Simulation summary

| compound | space group | system | functional | E$_{form}$ [eV per atom] |
|---|---|---|---|---|
| InAlAs$_{2}$ | R3m | - | r²SCAN+rVV10 | -0.5 |
| Mg2VO4 | P4122 | - | r2SCAN | -2.8 |
| CsC$_{9}$ | P6/mmm | - | r2SCAN | -0.1 |
| Ba$_{2}$PCl | R$\bar{3}$m | - | r²SCAN+rVV10 | -2.0 |
| discandium carbide | Fd$\bar{3}$m | - | r2SCAN | -0.6 |
| Ti$_{16}$Ni$_{48}$C | P3m1 | treated as non-magnetic | r2SCAN | -0.4 |
| In$_{5}$Ga$_{3}$N$_{8}$ | P$\bar{4}$ | - | r2SCAN | -0.3 |
| BaPtBi | P$\bar{6}$m2 | - | r2SCAN | -0.9 |
| ScCoGa | Pnma | - | r2SCAN | -0.4 |
| MgCdB | P$\bar{3}$m1 | - | r2SCAN | -0.1 |
| Ti$_{2}$MnRh | Fm$\bar{3}$m | - | r2SCAN | -0.5 |
| La$_{3}$Ir$_{4}$ | R$\bar{3}$ | - | r2SCAN | -0.6 |